With DFT (r2SCAN), we obtain for tetragonal La2ScRh4As3 (#115) a lanthanum 5d density of states at the Fermi energy per eV per lanthanum atom of 0.72, a lanthanum 4f density of states at the Fermi energy per eV per lanthanum atom of 0.093, a scandium 3d density of states at the Fermi energy per eV per scandium atom of 0.71, a rhodium 4d density of states at the Fermi energy per eV per rhodium atom of 0.55, an arsenic 4s density of states at the Fermi energy per eV per arsenic atom of 0.019 and an arsenic 4p density of states at the Fermi energy per eV per arsenic atom of 0.30.
With DFT (r2SCAN), we obtain for tetragonal Ti2RhPd (#123) a titanium 3d density of states at the Fermi energy per eV per titanium atom of 1.16, a rhodium 4d density of states at the Fermi energy per eV per rhodium atom of 0.26 and a palladium 4d density of states at the Fermi energy per eV per palladium atom of 0.19.